DFT results

At the rev-vdW-DF2 on r²SCAN+rVV10 geometries level, one oxygen atom on free-standing single-layer hexagonal BN containing a single nitrogen vacancy (the relaxed defect's two sides differ, and one is called the upper) (remark: barely checked against measurements) shows a binding energy (at its deepest site, against the free atom, positive if bound) of 9.30 eV, an energy relative to ½ O2 (at its deepest site) of -6.24 eV and an energy relative to an adatom on the pristine sheet (at its deepest site) of -7.36 eV. At the LAK on r²SCAN geometries level, an O atom (bonded to 1 Ga and 2 Zn; 2.76 Å from the defect) at interstitial H (charge -1; as H on metal; nearest metals Ga at 1.6 Å, Zn at 2.1 Å, Ga at 2.6 Å, Zn at 2.7 Å and Ga at 3.1 Å) in amorphous multicomponent oxide with In, Ga and Zn cations in a mole ratio of 1:1:2 (remark: such values missed their lab check; a learned potential made the glass; usually not the lowest form at this charge) shows a quadrupole coupling C_Q of ¹⁷O of 4.00 MHz.